optB88-vdW predicts that LaYPd2 [P4/mmm] has a density of states within about 0.4 eV of the Fermi level of 0.829 states/eV per atom.